DFT results

1. the reaction N2O* → NO* + N* on Ru(0001) precovered with 1.3 dmbd per nm², 1.59 nm² cell, dmbd: 2,3-dimethylbutadiene: harmonic transition-state theory on RPBE//rev-vdW-DF2 log10 of the forward rate constant in s⁻¹ (200 °C) 12.8, log10 of the forward rate constant in s⁻¹ (300 °C) 12.8, log10 of the forward rate constant in s⁻¹ (400 °C) 12.9, log10 of the backward rate constant in s⁻¹ (300 °C, per site at unit coverages) -6.9, log10 of the reaction probability per collision from the gas (300 °C, if the layer doesn't block it) -1.9
2. reaction Ir(C2H4)2(acac)* → Ir(C2H4)2* + acac* on Ir(111) precovered with 15.5 Zn per nm², 1.61 nm² cell, acac: acetylacetonate: harmonic transition-state theory on RPBE//rev-vdW-DF2 (remark: the barrier may be far too high, as the path may not begin at the reactant's lowest pose; the saddle is mainly another motion than the bond's breaking; may be too fast, as any rise to the separated fragments isn't counted; the reactant is unbound in this method, so this means little) log10 of the forward rate constant in s⁻¹ (200 °C) -6.0, log10 of the forward rate constant in s⁻¹ (300 °C) -2.8, log10 of the forward rate constant in s⁻¹ (400 °C) -0.6
3. bond-breaking step that turns adsorbed RuH2(PF3)2 into adsorbed RuH(PF3)2 plus hydrogen adatom on Al/Ru-terminated RuAl(110): harmonic transition-state theory on RPBE//rev-vdW-DF2 (remark: a bond is so stretched that an adsorbate may be little more than its pieces; a ligand is bound by another atom than usual) log10 of the forward rate constant in s⁻¹ (200 °C) 10.9, log10 of the forward rate constant in s⁻¹ (300 °C) 11.2, log10 of the forward rate constant in s⁻¹ (400 °C) 11.5
4. adsorbed CCO → adsorbed C2 + adsorbed O on η2-CuAl(001) with Al/Cu termination, lattice axes labelled so that b < c < a: harmonic transition-state theory on r2SCAN+rVV10//rev-vdW-DF2 (remark: the same calculation in rev-vdW-DF2 missed its lab check on barriers; the surface itself rearranges) log10 of the forward rate constant in s⁻¹ (200 °C) 3.5, log10 of the forward rate constant in s⁻¹ (300 °C) 5.1, log10 of the forward rate constant in s⁻¹ (400 °C) 6.2, log10 of the backward rate constant in s⁻¹ (300 °C, per site at unit coverages) 1.0
5. reaction MoCp(CO)2(NO)* → Mo(CO)2(NO)* + (Cp)* on Mo(321) precovered with 10.8 H per nm², 1.67 nm² surface supercell: harmonic transition-state theory on RPBE//rev-vdW-DF2 (remark: an adsorbed state may be short-lived; the barrier may be far too high, as the path may not begin at the reactant's lowest pose; only an estimate, as no saddle converged; may be too fast, as any rise to the separated fragments isn't counted) log10 of the forward rate constant in s⁻¹ (200 °C) -13.6, log10 of the forward rate constant in s⁻¹ (300 °C) -8.8, log10 of the forward rate constant in s⁻¹ (400 °C) -5.5
6. reaction Rh(hfac)(CO)2* → Rh(hfac)(CO)* + CO* on Rh(100), hfac: hexafluoroacetylacetonate: harmonic transition-state theory on optB88-vdW//rev-vdW-DF2 (remark: the same calculation in rev-vdW-DF2 missed its lab check on barriers) log10 of the forward rate constant in s⁻¹ (200 °C) 10.7, log10 of the forward rate constant in s⁻¹ (300 °C) 11.1, log10 of the forward rate constant in s⁻¹ (400 °C) 11.4, log10 of the backward rate constant in s⁻¹ (300 °C, per site at unit coverages) 9.7, log10 of the reaction probability per collision from the gas (300 °C) 0.0
7. reaction MoH2Cp2* → MoHCp2* + H* on Si-terminated tetragonal MoSi2(112) precovered with 6.1 Cl per nm², 1.65 nm² surface supercell: harmonic transition-state theory on rev-vdW-DF2 (remark: this method missed its lab check on clean surfaces' barriers; the surface itself rearranges; includes a transfer of charge that depends on the cell, and is probably overstated; the layer rearranges into a higher form than its reference, and a lower one may exist; the search may have missed a lower arrangement of the layer; may include a further rebuilding of the surface; getting through the layer probably has a higher barrier; may be too fast, as any rise to the separated fragments isn't counted) log10 of the forward rate constant in s⁻¹ (200 °C) 7.8, log10 of the forward rate constant in s⁻¹ (300 °C) 8.5, log10 of the forward rate constant in s⁻¹ (400 °C) 9.0
8. reaction Ni(Me-amd)2* → Ni(CH3NC(CH3)NCH2)(Me-amd)* + H* on Al/Ni-terminated NiAl(110) precovered with 21.9 Ni per nm², 1.64 nm² cell, Me-amd: N,N'-dimethylacetamidinate: harmonic transition-state theory on r2SCAN+rVV10//rev-vdW-DF2 (remark: the same calculation in rev-vdW-DF2 missed its lab check on clean surfaces' barriers; the surface itself rearranges; may include the slab's own magnetism; the program warned about an electronic state; may be too fast, as any rise to the separated fragments isn't counted) log10 of the forward rate constant in s⁻¹ (200 °C) 9.4, log10 of the forward rate constant in s⁻¹ (300 °C) 10.1, log10 of the forward rate constant in s⁻¹ (400 °C) 10.7
9. Cl loss from NiCl2* to give NiCl* and Cl* on the Si-terminated (111) facet of NiSi2 already carrying 7.8 H adatoms per nm², 1.15 nm² surface supercell: harmonic transition-state theory on r2SCAN+rVV10//rev-vdW-DF2 (remark: the same calculation in rev-vdW-DF2 missed its lab check on clean surfaces' barriers; the layer rearranges into a higher form than its reference, and a lower one may exist; it may split as it lands) log10 of the forward rate constant in s⁻¹ (200 °C) 9.7, log10 of the forward rate constant in s⁻¹ (300 °C) 10.2, log10 of the forward rate constant in s⁻¹ (400 °C) 10.5
10. dissociation of adsorbed HF into adsorbed F and H on the Si-terminated (111) surface of C54-type TiSi2 precovered with 15.4 F per nm², 1.36 nm² surface supercell: harmonic transition-state theory on r2SCAN+rVV10//rev-vdW-DF2 (remark: the same calculation in rev-vdW-DF2 missed its lab check on clean surfaces' barriers; the surface itself rearranges; the layer rearranges into a lower form than its reference; the layer has a lower arrangement that the search missed; counts from the reactant's rearranged layer; may include a further rebuilding of the surface) log10 of the forward rate constant in s⁻¹ (200 °C) 8.1, log10 of the forward rate constant in s⁻¹ (300 °C) 8.7, log10 of the forward rate constant in s⁻¹ (400 °C) 9.2